Q: What does r2SCAN give for Zr3C2Te (R-3m)?
A: The atomic volume is 16 Å^3/atom.

Task: estimate the r2SCAN result for RhPO₄ (Imma).
Answer: rigidity modulus 73 GPa and modulus of elasticity 183 GPa

Task: estimate the r2SCAN result for V₂Ni₇ (C2/m).
Answer: net magnetic moment μ 0.0 Bohr magnetons per atom

Q: What does HSE06 give for Pt₂OS (P4̄m2)?
A: The calculated band gap is 1.4 eV.

Task: estimate the r2SCAN+D4 result for a (100) slab of GeTe (Pca2₁).
Answer: γ_surf 0.2 J m⁻²

Q: What does r2SCAN give for a neutral missing nitrogen atom in KHf₂N₃ (I4/mmm) (in the nitrogen-rich limit)?
A: The formation energy E_f is 4.4 eV.

Q: What does r2SCAN+U give for spinel MnRh₂O₄?
A: The largest site-resolved magnetic moment is 4.04 Bohr magnetons, the μ0M is 0.00 T and the energetic preference for ferromagnetism over the lowest-lying alternative ordering is -10 meV per magnetic atom.

Q: What does r2SCAN give for Mg24HgZn7O32 (P4/mmm)?
A: The rigidity modulus is 110 GPa and the modulus of elasticity is 271 GPa.

Task: estimate the r2SCAN result for Fe₃Ni₄Sb₄ (P4̄3m) (elements: metals).
Answer: lowest E_f (antisite pair) 0.79 eV

Task: estimate the r2SCAN result for a (100) slab of Nb₂Co₂AlSb (P4̄m2) (without spin polarization) (remark: may be polar).
Answer: γ_surf 2.2 J m⁻²

Q: What does r2SCAN give for a (100) slab of LiTa₄Os₅ (C2/m)?
A: The γ_surf is 2.8 J m⁻².

Task: estimate the r2SCAN result for La₂CuAlO₆ (P2₁/c).
Answer: net magnetic moment μ 0.0 Bohr magnetons per atom

Q: What does r2SCAN give for a (100) slab of Ga₄AsP₃ (P4̄3m)?
A: The γ_surf is 1.2 J m⁻².

Task: estimate the r2SCAN result for ScNiB₃ (P6̄m2).
Answer: atomic volume 9 Å^3/atom

Q: What does PBEsol give for MnIrTe4 (P-3m1)?
A: The largest site-resolved magnetic moment is 3.10 Bohr magnetons, the μ0M is 0.00 T, the modulus of the electron spin polarization P(EF) is 0.00 % and the energetic preference for ferromagnetism over the lowest-lying alternative ordering is -4 meV per magnetic atom.

Q: What does r2SCAN give for SrRhGe₃ (P4/nmm)?
A: The rigidity modulus is 22 GPa and the modulus of elasticity is 61 GPa.